Computed values

With RPBE, we obtain for GeSiS4 [I-4] ([110] axis strained uniaxially by +3.6%) an energy difference ΔE with respect to the unstrained lattice of 1.889 meV atom⁻¹ and an axial stress under uniaxial loading (tensile positive) of 0.816 GPa. With EAM (force field), we obtain for AgPt3Au2 [C2] (+0.8% biaxial strain in the (001) plane) an energy difference ΔE with respect to the unstrained lattice of 1.570 meV atom⁻¹ and a direction-averaged in-plane stress σip (positive for tension) of 1.967 GPa. Calculations on Sr2HfTiO6 [Pmm2] (-1.2% biaxial strain in the (001) plane) with SevenNet-0 (machine-learned potential) yield an energy difference ΔE with respect to the unstrained lattice of 3.738 meV atom⁻¹ and a direction-averaged in-plane stress σip (positive for tension) of -3.659 GPa. With DFT (PBEsol), we obtain for TiSiC2 [P3m1] ([0001] axis strained uniaxially by +1%) an energy difference ΔE with respect to the unstrained lattice of 0.410 meV atom⁻¹ and an axial stress under uniaxial loading (tensile positive) of 1.224 GPa. Calculations on NaLiAs2Se4 [Cm] (+2% uniaxial strain along [010]) with PET-OMAD-S (machine-learned potential) yield an energy difference ΔE with respect to the unstrained lattice of 2.177 meV atom⁻¹ and an axial stress under uniaxial loading (tensile positive) of 1.548 GPa. With PET-OMat-S (machine-learned potential), we obtain for cubic TiCaO3 [Pm-3m] (-1% equibiaxial strain in (001)) an energy difference ΔE with respect to the unstrained lattice of 2.769 meV atom⁻¹ and a direction-averaged in-plane stress σip (positive for tension) of -3.850 GPa. With HSE06+D3(BJ), we obtain for HgCd4S5 [Imm2] (+3% equibiaxial strain in (001)) (remark: doubtful: it includes the strain energy of another functional's geometry) an energy difference ΔE with respect to the unstrained lattice of 5.287 meV atom⁻¹. Calculations on SnCu4Mg [F-43m] ([110] axis strained uniaxially by -2%) with PET-OMat-S (machine-learned potential) yield an energy difference ΔE with respect to the unstrained lattice of 2.680 meV atom⁻¹ and an axial stress under uniaxial loading (tensile positive) of -3.008 GPa. Calculations on tetragonal BaTiO3 [P4mm] (-2.4% biaxial strain in the (001) plane) with DFT (PBE) yield an energy difference ΔE with respect to the unstrained lattice of 9.895 meV atom⁻¹ and a direction-averaged in-plane stress σip (positive for tension) of -4.452 GPa. With SevenNet-l3i5 (machine-learned potential), we obtain for LuScSi2O7 [C2] (-2.25% uniaxial strain along [100], other dimensions held) an energy difference ΔE with respect to the unstrained lattice of 5.768 meV atom⁻¹ and an axial stress under uniaxial loading (tensile positive) of -6.809 GPa. With DFT-LDA, we obtain for TiZrO4 [Cm] ([010] axis strained uniaxially by +1.6%) an energy difference ΔE with respect to the unstrained lattice of 1.961 meV atom⁻¹ and an axial stress under uniaxial loading (tensile positive) of 3.006 GPa. With PET-OMAD-S (machine-learned potential), we obtain for Mo [Im-3m] ([111] axis strained uniaxially by +1.2%) an energy difference ΔE with respect to the unstrained lattice of 1.410 meV atom⁻¹ and an axial stress under uniaxial loading (tensile positive) of 2.350 GPa. Calculations on a 2D form of Mo2S3Se (+1% in-plane biaxial strain) with SevenNet-l3i5 (machine-learned potential) yield an energy difference ΔE with respect to the unstrained lattice of 2.644 meV atom⁻¹ and a mean in-plane 2D stress (positive = tensile) of 1.398 N/m. With DFT (PBEsol), we obtain for cubic LaAlO3 [Pm-3m] (+2% uniaxial strain along [110], other dimensions held) an energy difference ΔE with respect to the unstrained lattice of 4.930 meV atom⁻¹ and an axial stress under uniaxial loading (tensile positive) of 7.610 GPa. Calculations on InGaZnO4 [R3m] (-4.5% uniaxial strain along [0001]) with DFT (r2SCAN) yield an energy difference ΔE with respect to the unstrained lattice of 14.03 meV atom⁻¹ and an axial stress under uniaxial loading (tensile positive) of -8.269 GPa. Calculations on AlWN2 [P3m1] (+1.5% equibiaxial strain in (0001)) with SevenNet-0 (machine-learned potential) yield an energy difference ΔE with respect to the unstrained lattice of 4.175 meV atom⁻¹ and a direction-averaged in-plane stress σip (positive for tension) of 3.665 GPa. Calculations on NiCo2RuSi8 [C2/m] (-0.5% equibiaxial strain in (010)) with SevenNet-0 (machine-learned potential) yield an energy difference ΔE with respect to the unstrained lattice of 0.156 meV atom⁻¹ and a direction-averaged in-plane stress σip (positive for tension) of -0.375 GPa. With DFT (PBEsol), we obtain for GaIn2P3 [Imm2] ([001] axis strained uniaxially by -1.6%) an energy difference ΔE with respect to the unstrained lattice of 1.291 meV atom⁻¹ and an axial stress under uniaxial loading (tensile positive) of -1.057 GPa. With PW91, we obtain for SnSiO4 [Cmmm] ((001) plane strained biaxially by -1.5%, remaining dimensions unchanged) an energy difference ΔE with respect to the unstrained lattice of 7.252 meV atom⁻¹ and a direction-averaged in-plane stress σip (positive for tension) of -8.009 GPa. Calculations on Al4NiPt2Co [I4mm] ((001) plane strained biaxially by +2%, remaining dimensions unchanged) with DFT (PBEsol) (remark: doubtful) yield an energy difference ΔE with respect to the unstrained lattice of 11.20 meV atom⁻¹. With rigid-ion Morse (force field), we obtain for ZnMg3O4 [R3m] (+1% equibiaxial strain in (0001)) an energy difference ΔE with respect to the unstrained lattice of 2.161 meV atom⁻¹ and a direction-averaged in-plane stress σip (positive for tension) of 3.590 GPa. Calculations on Sn3Ge4C [P3m1] (-2.25% biaxial strain in the (10-10) plane) with GFN1-xTB (tight binding) yield an energy difference ΔE with respect to the unstrained lattice of 5.876 meV atom⁻¹ and a direction-averaged in-plane stress σip (positive for tension) of -1.876 GPa. Calculations on SiSn [P63mc] (+0.5% biaxial strain in the (0001) plane) with optB88-vdW yield an energy difference ΔE with respect to the unstrained lattice of 0.633 meV atom⁻¹ and a direction-averaged in-plane stress σip (positive for tension) of 0.664 GPa. Calculations on In3GaAl2Sb6 [Cm] (+1.2% uniaxial strain along [100]) with DFT (PBEsol) yield an energy difference ΔE with respect to the unstrained lattice of 1.045 meV atom⁻¹ and an axial stress under uniaxial loading (tensile positive) of 0.862 GPa. Calculations on beta-AlGaO3 ((001) plane strained biaxially by +1.5%, remaining dimensions unchanged) with DFT (PBEsol) yield an energy difference ΔE with respect to the unstrained lattice of 5.423 meV atom⁻¹. With DFT-LDA, we obtain for a sheet of Mo3WS8 (+3.2% biaxial strain in its plane) an energy difference ΔE with respect to the unstrained lattice of 29.73 meV atom⁻¹ and a mean in-plane 2D stress (positive = tensile) of 5.181 N/m. With PET-OMat-S (machine-learned potential), we obtain for CoBi2GeO6 [R3] (-0.75% biaxial strain in the (0001) plane) an energy difference ΔE with respect to the unstrained lattice of 1.294 meV atom⁻¹ and a direction-averaged in-plane stress σip (positive for tension) of -2.186 GPa. With PET-OMat-S (machine-learned potential), we obtain for NbFe3Li3O8 [R-3m] (under uniaxial strain of +1.5% in the [0001] direction, other dimensions fixed) an energy difference ΔE with respect to the unstrained lattice of 0.995 meV atom⁻¹ and an axial stress under uniaxial loading (tensile positive) of 1.978 GPa. Calculations on YLuO3 [P3m1] ((0001) plane strained biaxially by +2%, remaining dimensions unchanged) with DFT (PBE) yield an energy difference ΔE with respect to the unstrained lattice of 12.21 meV atom⁻¹ and a direction-averaged in-plane stress σip (positive for tension) of 7.026 GPa. Calculations on β-FeP4 [C2/c] (-4.5% equibiaxial strain in (001)) with DFT (PBEsol) (remark: doubtful) yield an energy difference ΔE with respect to the unstrained lattice of 84.83 meV atom⁻¹. Calculations on 413 MAX phase AlTi4N3 ((0001) plane strained biaxially by +3%, remaining dimensions unchanged) with DFT (PBEsol) yield an energy difference ΔE with respect to the unstrained lattice of 30.93 meV atom⁻¹ and a direction-averaged in-plane stress σip (positive for tension) of 13.99 GPa. With PET-OMat-S (machine-learned potential), we obtain for MoWN [Imma] (+1.5% shear deformation between [100] and [001]) an energy difference ΔE with respect to the unstrained lattice of 1.156 meV atom⁻¹ and a shear stress component of 1.906 GPa.